compound & symmetry & theory & result \\
\hline
Al$_4$Fe$_5$(301) surface & I4/mmm & r²SCAN & specific surface energy 1.70 J/m^2 \\
CaAs$_2$O$_6$ & P$\bar{3}$1m & r²SCAN & lattice thermal conductivity along the a axis at room temperature from the Boltzmann transport equation with r2SCAN 21.72 W/(m K); component of the lattice thermal conductivity tensor along b at room temperature (DFT-r2SCAN, BTE) 21.72 W/(m K); r2SCAN BTE lattice thermal conductivity along c at room temperature 7.75 W/(m K); Λ at κ$_{cum}$/κ$_L$ = 0.5 (r2SCAN phonon BTE, 300 K) 35.3 nm; isotopically pure average lattice thermal conductivity at room temperature (r2SCAN, BTE) 17.22 W/(m K); four-phonon scattering rate of heat-carrying phonons normalized to their total rate at room temperature (Boltzmann equation, r2SCAN functional) 3.5 % \\